First-principles data

RhRu$_2$YB [P4/mmm, #123] by r²SCAN -> field gradient Vzz (Y) -0.18 ×10²¹ V/m², field gradient's asymmetry (Y) 0.00, field gradient Vzz (Ru) -10.2 ×10²¹ V/m², field gradient's asymmetry (Ru) 0.29, quadrupole coupling size (Ru) 113 MHz, highest NQR line (Ru) 33.4 MHz
PtPd$_8$Mn$_2$ [C2/m, #12] by r²SCAN -> largest spin moment within a sphere 4.14 μB
La8InGa2 [C2/m] by r²SCAN -> states at the Fermi level per eV per atom of its element (La 5d) 0.85, states at the Fermi level per eV per atom of its element (La 4f) 0.094, states at the Fermi level per eV per atom of its element (In 5s) 0.031, states at the Fermi level per eV per atom of its element (In 5p) 0.29, states at the Fermi level per eV per atom of its element (Ga 4s) 0.018, states at the Fermi level per eV per atom of its element (Ga 4p) 0.26
RuFeSi$_2$ [Pmma, #51] by r²SCAN -> mean interband ε2 from 800 to 2500 nm 20
orthorhombic TmBCO by r²SCAN -> net moment without 4f moments 0.00 μB per formula unit
Sr2Ir3Sb4 [Fmmm] by r²SCAN -> mean Bader basin volume (Sr) 18.9 Å³, mean Bader basin volume (Ir) 22.6 Å³, mean Bader basin volume (Sb) 27.7 Å³
CaMgNbO4F [C2/c] by r²SCAN -> distance to the next valence band 0.00 eV
AuCs$_3$Si$_4$ [Pmmn, #59] by r2SCAN + SOC -> valence spin splitting 0.00 meV, valence spin splitting coefficient α 0.00 eV Å, conduction spin splitting 0.00 meV, conduction spin splitting coefficient α 0.00 eV Å
MoCa$_2$F$_8$ [C2/m, #12] by r2SCAN+U shifted to the HSE06 gap -> refractive index at 589 nm (at 44° from a) 1.55, refractive index at 589 nm (at 28° from c) 1.58, refractive index at 589 nm (along b) 1.59
C$_{12}$H$_8$CuN$_6$O$_7$ [C2/c, #15] by r2SCAN+rVV10 shifted to the HSE06 gap -> onset of direct absorption at 1 per μm 4.19 eV, theoretical onset above band gap 0.35 eV, onset of direct absorption at 10 per μm 4.22 eV, direct absorption at 589 nm 0.00 per μm, efficiency of an ideal solar cell 0.5 μm thick by direct absorption 0.0 %
Rb2PaIr3O12 [R-3m] by HSE06 -> sizes of the largest moments within atomic spheres (Ir) 1.04 μB, sizes of the largest moments within atomic spheres (O) 0.13 μB
In$_4$AuPt$_3$Sr$_2$ [P-4m2, #115] by r²SCAN -> electrons per atom (filled shells, Pt 5d) 9.2, band centre from the Fermi level (filled shells, Pt 5d) -3.02 eV, electrons per atom (filled shells, Au 5d) 9.7, band centre from the Fermi level (filled shells, Au 5d) -4.95 eV, electrons per atom (filled shells, In 5s) 1.3, band centre from the Fermi level (filled shells, In 5s) -5.76 eV
K2Mg3F8 [C2/m] by r²SCAN -> mean Bader basin volume (K) 19.7 Å³, mean Bader basin volume (Mg) 4.5 Å³, mean Bader basin volume (F) 16.3 Å³
HfNaCsO$_3$ [Cmcm, #63] by r²SCAN -> electron mass (along b) 0.38 m_e, electron mass (along a) 0.56 m_e, electron mass (along c) 0.56 m_e
laurionite-type lead hydroxybromide by r²SCAN -> electrons per atom (filled shells, Pb 6s) 1.9, band centre from the valence band top (filled shells, Pb 6s) -5.73 eV, electrons per atom (filled shells, Pb 6p) 1.0, band centre from the valence band top (filled shells, Pb 6p) -2.50 eV, electrons per atom (filled shells, O 2p) 4.9, band centre from the valence band top (filled shells, O 2p) -3.37 eV
Ga$_2$Sc$_3$Y [Immm, #71] by r²SCAN -> mean Bader basin volume (Y) 18.3 Å³, mean Bader basin volume (Sc) 15.9 Å³, mean Bader basin volume (Ga) 35.8 Å³
CdBF$_4$I [C2/m, #12] by r2SCAN+rVV10 -> nearest neighbours (B–F) 1.35 Å, nearest neighbours (Cd–F) 2.21 Å, nearest neighbours (Cd–I) 2.76 Å
Ni3Al2B2 [Cmmm] by r²SCAN -> nearest neighbours (B–B) 1.74 Å, nearest neighbours (Ni–B) 2.15 Å, nearest neighbours (Al–B) 2.33 Å, nearest neighbours (Ni–Al) 2.47 Å
AlPd$_5$Ni$_2$ [Pbam, #55] by r²SCAN -> net magnetic moment 0.0 μB/atom
InCa$_2$SrN [P4/mmm, #123] by r2SCAN+rVV10 -> reflectance (450 nm) 26 %, reflectance (550 nm) 28 %, reflectance (633 nm) 27 %, reflectance (650 nm) 27 %
AgAu12Zn3 [P4/mmm] by r²SCAN -> nearest neighbours (Au–Zn) 2.82 Å, nearest neighbours (Au–Au) 2.85 Å, nearest neighbours (Ag–Au) 2.88 Å
Sb2OSe2 [C2/m] by r2SCAN+rVV10 -> bulk modulus 30 GPa
Zn$_2$AuY [Cmcm, #63] by r²SCAN -> field gradient Vzz (Y) 4.97 ×10²¹ V/m², field gradient's asymmetry (Y) 0.18, field gradient Vzz (Zn) -2.61 ×10²¹ V/m², field gradient's asymmetry (Zn) 0.73, quadrupole coupling size (Zn) 7.69 MHz, highest NQR line (Zn) 2.13 MHz
Ca3Cu2Zn2As4 [P-3m1] by r²SCAN -> mean Bader charge (Ca) 1.44 e, mean Bader charge (Cu) -0.14 e, mean Bader charge (Zn) 0.56 e, mean Bader charge (As) -1.29 e
AuAgPt$_2$ [C2/m, #12] by r²SCAN -> electrons per atom (filled shells, Pt 5d) 9.0, band centre from the Fermi level (filled shells, Pt 5d) -2.78 eV, electrons per atom (filled shells, Ag 4d) 9.8, band centre from the Fermi level (filled shells, Ag 4d) -4.36 eV, electrons per atom (filled shells, Au 5d) 9.7, band centre from the Fermi level (filled shells, Au 5d) -4.16 eV
C$_{10}$H$_{12}$BrNO$_4$ [P-1, #2] by r2SCAN+rVV10 -> electron mass (at 16° from [111]) 5.2 m_e, electron mass (along [1−1−1]) 16 m_e
AlGaNi [Pnma, #62] by r²SCAN -> reflectance (450 nm) 41 %, reflectance (550 nm) 47 %, reflectance (633 nm) 53 %, reflectance (650 nm) 56 %
NpMnRa$_2$O$_6$ [Fm-3m, #225] by r2SCAN+U -> mean Bader charge (Ra) 1.63 e, mean Bader charge (Mn) 1.60 e, mean Bader charge (Np) 2.69 e, mean Bader charge (O) -1.26 e
MnMgCs$_2$Cl$_6$ [Fm-3m, #225] by r2SCAN+U+rVV10 -> volume 26 Å³/atom
RuRb$_2$Br$_4$Cl$_2$ [C2/m, #12] by r2SCAN+rVV10 -> formation energy -1.3 eV/atom
C$_{10}$H$_8$Cl$_2$N$_2$S$_2$Sn [C2/c, #15] by r2SCAN+rVV10 -> hole mass (along b) 1.6 m_e, hole mass (at 9° from a) 2.3 m_e, hole mass (at 9° from the normal to the ab plane) 14 m_e
Ca$_6$SiBi$_2$ [P-62m, #189] by r2SCAN+rVV10 -> log moment slope with log volume 0.20, hydrostatic bulk modulus 37.4 GPa